the gas-phase ion-pair formation e⁻ + Si(tBu)Cl2 → SiCl2⁻ + tBu⁺ + e⁻ was studied in B2GP-PLYP-D3(BJ)//ωB97X-D3(BJ) (remark: not checked against measurements), where its Eth (thermochemical, 0 K) equals 7.28 eV.
MoO2Cl2 adsorbed on a full inhibitor layer of acetic acid (bound by AcOH + OH* → C2H3O2* + H2O; 5.4 per nm²), less one molecule per cell, on amorphous Al2O3 surface bearing 7.2 OH groups per nm² (in-plane cell area 1.11 nm², pressure of the gas 10 Pa) was studied in transition-state theory on r2SCAN+rVV10 (remark: not checked against measurements; one patch of a glass that a learned potential made; the reference layer relaxed to a lower form; the slab has a lower form; with estimated vibrations), where its log₁₀ of the equilibrium fractional surface coverage of the undissociated molecule at 400 °C, reactions excluded equals -4.9.
3C-SiC (space group F-43m) doped with 3.0×10²¹ cm⁻³ N occupying 6.25% of the C sites (neutral dopants on a regular lattice, r2SCAN cell of the dopant-free crystal, SOC off) was studied in TASK on r2SCAN geometries (remark: not checked against measurements), where its change in VBM energy due to doping, with the host atom cores as reference equals -0.157 eV, its spectral weight retained by the valence band edge equals 95 %, its proportion of the VBM wavefunction residing on N equals 2.1 %, its doping-induced conduction band edge shift (aligned at the host cores) equals -0.166 eV, its conduction-band-edge spectral weight after doping equals 99 % and its nitrogen character of the conduction band edge equals 2.2 %.
the reaction [In(H2O)6]³⁺ + C2H2N3⁻ ⇌ [In(C2H3N3)(OH)(H2O)4]²⁺ + H2O in aqueous solution (ligand, in any protonation state: 1,2,4-triazole) was studied in ωB97M-V/SMD//B3LYP-D4 with 12 explicit outer waters (remark: this method missed its lab check; the method's mean absolute error on like measurements is 1.8 log units), where its log10 of the stability constant at 25 °C equals 8.0 and its ΔrG⦵(25 °C) equals -45.9 kJ/mol.
Within DLPNO-CCSD(T)/CBS//B3LYP-D4 plus ωB97M-V/SMD solvation with no outer waters, the aqueous half-reaction [SeO4]²⁻ + 2 H⁺ + 2 e⁻ ⇌ [SeO3]²⁻ + H2O (remark: the same calculation in ωB97M-V/SMD missed its lab check; the method's mean absolute error on like measurements is 0.29 V) is found to have a standard redox potential (vs. SHE) of 0.70 V.
Within ωB97X-D3(BJ), the gas-phase reaction MoCl5 + SiH3OSiOSiH3 → Mo(SiCl(OSiH3)2)Cl4 (second reactant: a molecular model of a twofold Si, which is a silylene; surface modeled: silica) (remark: the new group bends back onto the metal, which a surface may not allow) is found to have a separation in the product of the molybdenum and chlorine atoms whose bond was cleaved of 2.78 Å, a MBO(Mo···Cl) for the cleaved bond in the product of 0.34, a d(Mo–Si) of the new bond in the product of 2.50 Å, a Mo–Si Mayer bond order in the product (new bond) of 0.85, a d(Si–Cl) of the new bond in the product of 2.08 Å and a Si–Cl Mayer bond order in the product (new bond) of 0.97.
A Ta atom (bonded to 5 Cl, and to O of the surface) of intact adsorbed TaCl5 on Ir(111)-(2×2)-O (θ = 1/4, fcc sites) (surface concentration Γ = 0.98 nm⁻²) was studied in r2SCAN ΔSCF on r2SCAN+rVV10 geometries (remark: not checked against measurements; at best metastable, as a reacted form is lower; a bond of the surface opens; less sure for a transition metal in a compound), where its ΔBE(Ta 4f7/2) vs. Ta bonded to 5 Cl in gas-phase TaCl5, after adding the work function Φ of the adsorbate-free surface equals -3.23 eV, its initial-state Ta 4f7/2 binding energy shift (vs. Ta bound to 5 Cl in gaseous TaCl5, work function of the adsorbate-free surface added) equals -0.99 eV and its relaxation contribution to the Ta 4f7/2 chemical shift relative to Ta bonded to 5 Cl in the free TaCl5 molecule, after addition of the adsorbate-free substrate's work function equals -2.24 eV.
Within RPBE on rescaled PBEsol geometries, the (100) crystal face, with Al as the outermost atomic layer, of cubic AlRu in Pm-3m (unreconstructed surface) (remark: not checked against measurements) is found to have a vacuum work function of 3.12 eV.
Bis(cyclopentadienyl)dihydridomolybdenum adsorbed on a full inhibitor layer of bis(dimethylamino)dimethylsilane (bound by SiMe2(NMe2)2 + H* → SiC4H12N* + C2H7N; 2.1 per nm²), less one molecule per cell, on amorphous SiO2 with 4.1 OH per nm² (1.45 nm² cell) was studied in transition-state theory on ωB97M-V//r2SCAN+rVV10 (remark: not checked against measurements; one patch of a glass that a learned potential made; the reference layer relaxed to a lower form; the slab has a lower form; with estimated vibrations), where its Ea(molecular desorption, 250 °C) in the Arrhenius rate law equals 0.77 eV, its log10 of the molecular desorption rate constant in s⁻¹ at 150 °C equals 7.9, its log10 of the molecular desorption rate constant in s⁻¹ at 250 °C equals 9.7 and its log10 of the molecular desorption rate constant in s⁻¹ at 350 °C equals 10.8.
the gas-phase ion-pair formation e⁻ + MoSCl3 → MoSCl2⁺ + Cl⁻ + e⁻ was studied in CCSD(T)//ωB97X-D3(BJ) (remark: not checked against measurements; some of this molecule's thresholds have a large triples correction), where its Eth (thermochemical, 0 K) equals 8.52 eV.
Within r²SCAN, carbon at the nitrogen position in wurtzite AlN (total magnetic moment 1 μB for q = +4 and 0 μB for q = +3) (remark: it has rearranged away from the named sites; one charge is never the lowest (negative U); the spin is unsure; an unsure charge correction; one charge would lose its carrier to a band; this method missed its lab check) is found to have an E(+4/+3) - E_VBM of -0.10 eV and an E_CBM - E(+4/+3) of 5.01 eV.
Within HSE06, an oxygen interstitial defect in c-BP (chemical potentials referenced to the elemental phases) (remark: a lower state may be missing; not checked against measurements) is found to have a formation energy (EF = Eg/2) of 0.05 eV, a stable charge state q at midgap EF of 0.00 e and a formation energy at the VBM for charge state 0 of 0.05 eV.
Within GGA-PBEsol, tetragonal (P42/nmc) ZrO2 doped with 12.5 cation% Ce clustered on neighboring cation sites (supercell of Zr28Ce4O64, σij = 0 for all components) is found to have a shortest cell edge in the pseudocubic setting of 5.111 Å, a length of the middle pseudocubic axis of 5.111 Å and a longest pseudocubic lattice parameter of 5.211 Å.
Within r²SCAN, interstitial Na at the intrinsic stacking fault on (111) in ZnTe in F-43m (charge +1) is found to have a Bader charge of Na at the lowest-energy site in the fault of 0.83 e, a shortest interatomic distance from Na at its lowest-energy position in the fault of 2.904 Å, a Bader charge on Na in the bulk-like region far from the fault of 0.82 e and a shortest interatomic distance to Na at a site far from the fault of 2.83 Å.
An O atom (bonded to 1 In and 2 Zn; 3.48 Å from the defect) at an O vacancy (charge 0; the missing O was bonded to 2 In and 2 Zn; nearest metals In at 1.7 Å, Zn at 1.8 Å, In at 2.4 Å, Ga at 3.0 Å and Zn at 3.5 Å) in amorphous InGaZnO4 was studied in LAK on r2SCAN geometries (remark: such values missed their lab check; a learned potential made the glass; includes a lasting rearrangement of the glass), where its C_Q(¹⁷O) equals 4.04 MHz.
Within rev-vdW-DF2, Si on W's site in free-standing monolayer WSi2N4 is found to have a most stable charge state for EF at midgap of -1 e.